Calculated properties

CuN3 (I41/amd), at 4 GPa by HSE06 -> theoretical smallest direct gap 1.898 eV; vs observed: CuN3 (I41/a) at ambient pressure: band gap 4.17 eV
C2N2Te3 (Pnma), at 0.5 GPa by evGW0@PBEsol -> theoretical smallest direct gap 2.923 eV
C3H5N9 (P-1), +1.5% equibiaxial strain in (001) by HSE06+D3 -> unit cell dimension a 4.961 Å, cell length b 5.968 Å, unit cell dimension c 11.94 Å, calculated density 1.633 g/cm^3, mean distance to the closest neighbouring atom 1.185 Å, minimum distance from N to its nearest neighbors 1.016 Å
Nb2TiMo (P4/mmm) by PET-OMat-S (machine-learned potential) -> cell volume per atom 17 Å3/atom
indium bismuthide (P4/nmm), -3.6% equibiaxial strain in (100) by HSE06 (remark: doubtful) -> avg. Fermi velocity vF 6.880 10⁵ m/s
YScN2 (C2) by MACE-MPA-0+D3(BJ) (machine-learned potential) -> formation enthalpy -1.9 eV atom⁻¹
Lu4SnTe4 (C2/m) by PET-OMAD-S (machine-learned potential) (remark: without LO-TO splitting) -> highest-frequency Γ mode without LO–TO splitting 149 cm^-1
Hf3VSe8 (R-3m) by PBEsol+DMFT -> long-time d-shell moment in the paramagnet (maximum over sites) 1.276 μ_B, largest instantaneous d-electron local moment 2.068 μ_B, mass enhancement m*/m 2.100